DFT results

HSE06 run on Pt₅Zn in P4/mmm, (110) face, 9.7 Å thick finished: work function Φ = 5.48 eV
PBEsol run on W₅Mo₄ in C2/m, (100) face, 4.7 Å thick finished: work function Φ = 4.37 eV
HSE06 run on Y₂Pd₃Pt₃Si in P1 (remark: doubtful: it includes the strain energy of another functional's geometry) finished: formation energy from the elements = -1.20 eV/atom
r2SCAN+SOC run on Ta₃AsP₂ in P6̄m2, (112̄0) face, 5.0 Å thick (remark: doubtful: it includes the strain energy of another functional's geometry) finished: specific surface energy = 2.25 J m⁻²
r2SCAN run on HfZrTaSi₆ in P2 finished: unit-cell parameter a = 4.878 angstrom, lattice parameter b = 6.755 angstrom, lattice parameter c = 4.904 angstrom
PBEsol run on ZrCr₂Al₄ in I4/mmm finished: formation energy from the elements = -0.25 eV/atom
PET-MAD-S 1.6 (machine-learned potential) run on La₂IrPd in Amm2, (010) face, 7.9 Å thick finished: specific surface energy = 1.06 J m⁻²
PBEsol run on Au6In3Sb2 in P21/c, (001) surface, 4.9 Å film (remark: doubtful: the cells may differ in a second way, such as a distortion that only some of them made, so their differences needn't come from the stated change) finished: work function Φ = 4.45 eV
r2SCAN run on AuCu3Al2 in C2/c, Pt substituting for Au, 1 in 8 finished: DOS near EF (about ±0.4 eV) = 0.201 states/eV per atom
optB88-vdW run on Ta₂Nb₁₀Sn₃As in Pmmm, Mg-for-Sn substitution (next to 10 Nb and 2 Ta), 1 out of 6 (remark: doubtful: it includes the strain energy of another functional's geometry) finished: ΔE_sub = 1.30 eV
HSE06 run on MgPt₃Ga₃ in R3̄, (0001) face, 11.5 Å thick finished: calculated band gap = 0.00 eV
PBEsol run on Chevrel phase CeMo6Se8 in R-3, neutral Mo-on-Se antisite (3-fold site), 30-atom cell, from the pure elements (remark: doubtful) finished: E_f = 5.20 eV